DFT results

With transition-state theory on HSE06-D3(BJ)//r²SCAN+rVV10, we obtain for the reaction Si2H6(g) → Si2H5* + H* (dissociative adsorption) at the two atoms of one dimer (bare Si and bare Si) on otherwise Br-terminated Si(001)-(2×1) (cell cross-section 2.36 nm² parallel to the surface) (remark: r2SCAN+rVV10 missed its lab check on barriers) a log rate (base 10, s⁻¹ per free site) with the gas at 1 Torr as the initial state, at 600 °C of 4.6, a log rate (base 10, s⁻¹ per free site) with the gas at 1 Torr as the initial state, at 800 °C of 4.1, a log rate (base 10, s⁻¹ per free site) with the gas at 1 Torr as the initial state, at 1000 °C of 3.7, a log k (base 10, s⁻¹) referenced to the adsorbed state, T = 400 °C of 11.2, a log k (base 10, s⁻¹) referenced to the adsorbed state, T = 600 °C of 11.5 and a log k (base 10, s⁻¹) referenced to the adsorbed state, T = 800 °C of 11.6. With transition-state theory on RPBE//r²SCAN+rVV10, we obtain for the etch step (*O)3Si(CH3) + HCl(g) → (*O)2SiCl(CH3) + *OH (HCl breaking the Si-O back bond) on (101)-oriented α-cristobalite SiO₂ with 4.9 single surface silanol groups per square nanometer (computational cell spanning 1.63 nm² in the surface plane) (remark: r2SCAN+rVV10 missed its lab check on barriers) a log10 of the rate of passage through the TS in s⁻¹ per free site from the gas-phase reactant at 1 Torr and 25 °C of -29.9, a log10 of the rate of passage through the TS in s⁻¹ per free site from the gas-phase reactant at 1 Torr and 250 °C of -16.2 and a log10 of the rate of passage through the TS in s⁻¹ per free site from the gas-phase reactant at 1 Torr and 600 °C of -8.7.